DFT results

[PBEsol] CoMnNi3Pd3 in P-4m2, under biaxial strain of +1.5% in the (100) plane: average volume per atom = 13 A^3/atom